DFT results

Crystal; Symmetry; System; Method; Remark; Photoluminescence peak energy for radiative recombination of a conduction-band electron with the defect in charge state 0 [eV]
alpha-Si3N4; -; Rh_Si defect, on the 6c site with 4 N neighbours at a mean 1.74 Å; r2SCAN with HSE06 band edges; such peaks were too low in GaN; 2.56
2H-WS2; P6_3/mmc; C_S defect; r2SCAN+rVV10 with HSE06 band edges; such peaks were too low in GaN; 0.86